According to DFT-PBE, Al7P2As5 [No. 160] has a unit-cell edge length a of 4.007 angstrom and a c of 68.71 angstrom.
At the DFT-PBEsol level, Pb substituting for In in delafossite AgInO2 [R-3m] (1 in 7) shows a unit-cell edge length a of 3.314 angstrom, a c of 18.92 angstrom, an average of the 6 shortest interatomic distances from the doping site of 2.273 angstrom and a relative variation of the volume per atom of 2.471 %.
According to PBE+D3(BJ), Nb substituting for Mo in WMoSSe3 [P3m1] (1 in 4) has a unit-cell edge length a of 3.273 angstrom, a c of 12.45 angstrom, an average of the 6 shortest interatomic distances from the doping site of 2.502 angstrom and a relative variation of the volume per atom of 0.500 %.
At the DFT-r2SCAN level, AlGa3In2Sb6 [No. 1] shows a unit-cell edge length a of 4.444 angstrom, a lattice parameter b of 7.713 angstrom and a c of 11.75 angstrom.